Simulation summary

NaCl-type UAs, (0 0 1)-oriented surface, 8.5 Å film
functional: r2SCAN
remark: doubtful: it includes the strain energy of another functional's geometry
surface energy: 0.8 J/m²

Sr$_2$TaNbO$_6$ (P4/mmm, tetragonal)
functional: PBEsol
density of states within about 0.4 eV of the Fermi level: 0.242 states/eV per atom

Ca$_2$MnI$_6$ (P$\bar{3}$1m, trigonal), 2D slab, 2 layers
functional: LDA
electron affinity: 4.2 eV

RuNiCuAl3 (P3m1), neutral Ru vacancy, 36-atom cell, from the pure elements
functional: r2SCAN
formation energy: 1.2 eV

Zn$_5$SSe$_3$Te (Cm, monoclinic), point defect F$_\text{i}^{×}$, 30-atom cell
functional: HSE06
calculated widest gap near the Fermi level: 1.577 eV
calculated gap between filled and empty levels: 0.000 eV

YNbIr$_2$Sb$_2$ (Pmn2$_1$, orthorhombic), (1 1 0)-oriented surface, 8.0 Å film
functional: r2SCAN
electron affinity: 3.7 eV

RuRh$_4$Ni (Pm, monoclinic)
functional: PBEsol
density of states within about 0.4 eV of the Fermi level: 1.500 states/eV per atom
spin polarisation near the Fermi level: -2.40 %
largest spin moment on one atom: 0.363 μB

Ba$_2$ZnAsSb (P2$_1$/m, monoclinic), (1 0 0)-oriented surface, 14.9 Å film
functional: PBEsol
ionization potential: 3.0 eV

PtAg (Pmmn), (010) surface, 4.7 Å film
functional: LDA
density of states within about 0.2 eV of the Fermi level: 0.692 states/eV per atom

Hf$_3$TaSe$_8$, point defect Ta$_\text{Hf}^{×}$ (site 2 of 2) in a sheet, 36-atom cell, from the pure elements
functional: HSE06
remark: doubtful: it includes the strain energy of another functional's geometry
formation energy: 1.9 eV

Sr8PtBi5 (I-4), neutral N interstitial, 28-atom cell, from the pure elements
functional: HSE06
remark: doubtful: it includes the strain energy of another functional's geometry
formation energy: 0.1 eV

Sc$_2$Au$_3$In (P$\bar{3}$m1, trigonal), (10$\bar{1}$0)-oriented surface, 4.1 Å film
functional: r2SCAN
work function: 3.8 eV

HfWC (P31m, trigonal), point defect W$_\text{i}^{×}$, 27-atom cell
functional: HISS
density of states within about 0.4 eV of the Fermi level: 0.321 states/eV per atom

Ga$_3$AlNP$_3$ (Pmm2, orthorhombic), point defect In$_\text{Al}$, 1 in 4
functional: HSE06
calculated widest gap near the Fermi level: 1.440 eV
calculated gap between filled and empty levels: 1.440 eV

TaWCr$_2$ (P4/mmm, tetragonal)
functional: HSE06
bulk modulus: 274 GPa

PtPd$_2$Ni$_5$ (Pmm2, orthorhombic), point defect V$_\text{Ni}^{×}$ (site 5 of 5), 32-atom cell, from the pure elements
functional: PET-OMat-S (machine-learned potential)
formation energy: 1.2 eV

HfNbC (Cm, monoclinic)
functional: HSE06
calculated band gap: 0.0 eV

Zr$_2$TaSi$_2$ (P4/mbm, tetragonal)
functional: PBEsol
density of states within about 0.4 eV of the Fermi level: 0.471 states/eV per atom
shear modulus (Hill average): 114.7 GPa
Young's modulus (Hill average): 280.4 GPa
elastic constant C11: 336.6 GPa
elastic constant C12: 88.78 GPa
elastic constant C13: 108.8 GPa

InSbSeTe$_2$, point defect V$_\text{Se}^{×}$ in a sheet, 35-atom cell
functional: HSE06
remark: doubtful
ionization potential: 5.5 eV

chalcopyrite ZnSiSb$_2$, point defect Se$_\text{Sb}$, 1 in 32
functional: PET-MAD-S 1.6 (machine-learned potential)
substitution energy: -0.1 eV

Zr$_2$ZnN (P6$_3$/mmc, hexagonal)
functional: LDA
density of states within about 0.4 eV of the Fermi level: 0.550 states/eV per atom

L12 Pt3Ag (Pm-3m), Zn substituting for Pt, 1 in 24
functional: r2SCAN-L
density of states within about 0.4 eV of the Fermi level: 0.840 states/eV per atom

KLaO$_2$ (P6$_3$/mmc, hexagonal), point defect Sr$_\text{K}$, 1 in 8
functional: r2SCAN
remark: doubtful
net spin moment of the cell: 0.000 μB
largest spin moment on one atom: 0.000 μB

Y5Hf3As8 (R-3m), P substituting for As (next to 3 Hf and 3 Y), 1 in 16
functional: PBEsol
density of states within about 0.4 eV of the Fermi level: 0.310 states/eV per atom